DFT results

CoNi2Cu3Zn3Al3 [Cmm2] by DFT (r2SCAN) => average bond length from Co to its 8 closest atoms 2.462 angstrom
Co2RhNi3Zn6 [Immm] by DFT (r2SCAN) => average bond length from Co to its 8 closest atoms 2.463 angstrom